DFT results

1. interstitial H near the Si(001)/Si4O5N2 interface, 0.9 Å into the Si from interface 2, bonded to 1 N at charge +1, bonded to 1 Si at charge -1: DFT (r2SCAN) (remark: one site in one model; a metastable level in HSE06; its depth differs with its charge; the same calculation in HSE06 missed its lab check) (0/-1) charge transition level above the Si VBM 0.51 eV
2. N DB with two Si back bonds near the Si2N2O/(001) Si interface, 4.6 Å into the amorphous Si2N2O from interface 1: hybrid DFT (HSE06) (remark: one site in one model; one charge is only metastable; this method missed its lab check) (0/-1) charge transition level above the Si VBM -0.29 eV, CTL (0/-1) depth below the Si CBM 1.42 eV, E(0/-1) − EV, with EV of amorphous Si2N2O 1.37 eV, trap depth below the conduction band of amorphous Si2N2O, 0/-1 transition 3.64 eV
3. an O vacancy near the interface of SiO2 on Si(001) (model 2), 0.2 Å into the amorphous SiO2 from interface 1: HISS (remark: one site in one model; one charge is only metastable; the same calculation in HSE06 missed its lab check) (+2/+1) charge transition level above the Si VBM -0.15 eV, (+2/0) charge transition level above the Si VBM -1.00 eV, (+1/0) charge transition level above the Si VBM -1.86 eV
4. near-interfacial oxygen vacancy in the HfO2/Si(001) system, 3.2 Å into the amorphous HfO2 from interface 2, the lower (001) face of Si against HfO2, at a site bonded to 3 Hf: HISS (remark: one site in one model; not converged with the cell's size; a lower structure may be missing; the same calculation in HSE06 missed its lab check) (+2/+1) charge transition level above the Si VBM 0.41 eV
5. near-interfacial nitrogen vacancy in the Si3N4/Si(111) system, 3.6 Å into the amorphous Si3N4 from interface 2, at a site bonded to 3 Si: HISS (remark: one site in one model; one charge is only metastable; the glass itself may hold the carrier; includes a wider rearrangement of the stack; the carrier is trapped on other atoms nearby; its rebonding leaves an atom further out short of a bond; not converged with the cell's size; the same calculation in HSE06 missed its lab check) (+2/+1) charge transition level above the Si VBM -0.01 eV, (+1/0) charge transition level above the Si VBM 1.64 eV
6. interstitial H near the interfaces of the HfO2/SiO2 stack on Si(110), 2.7 Å into the amorphous SiO2 from interface 3, the second interface of SiO2 with HfO2, bonded to 1 O at charge +1, bonded to 2 Hf at charge -1: DFT (r2SCAN) (remark: one site in one model; one charge is only metastable; its depth differs with its charge; the same calculation in HSE06 missed its lab check) (+1/0) charge transition level above the Si VBM 3.05 eV, (0/-1) charge transition level above the Si VBM -1.84 eV
7. Si vacancy near the pseudomorphic Si0.5Ge0.5/Si(001) interface, 2.0 Å into the Si from interface 1, at a site bonded to 4 Si: hybrid DFT (HSE06) (remark: one site in one model; a metastable level; a nearby site is lower; a lower state of another sort isn't counted; this method missed its lab check) (-1/-2) charge transition level above the Si VBM 0.71 eV, CTL (-1/-2) depth below the Si CBM 0.42 eV
8. interstitial H near the interfaces of the Hf0.5Zr0.5O2/SiO2 stack on Si(001), 4.8 Å into the amorphous Hf0.5Zr0.5O2 from interface 2, the first interface of SiO2 with Hf0.5Zr0.5O2, bonded to 1 O at charge +1, bonded to 1 Hf + 2 Zr at charge -1: hybrid DFT (HSE06) (remark: one site in one model; one charge is only metastable; the H stays a proton, with its electrons on the stack's own atoms; this method missed its lab check) (0/-1) charge transition level above the Si VBM -0.75 eV, CTL (0/-1) depth below the Si CBM 1.87 eV, E(0/-1) − EV, with EV of amorphous SiO2 2.76 eV, trap depth below the conduction band of amorphous SiO2, 0/-1 transition 4.71 eV, E(0/-1) − EV, with EV of amorphous Hf0.5Zr0.5O2 2.46 eV, trap depth below the conduction band of amorphous Hf0.5Zr0.5O2, 0/-1 transition 2.85 eV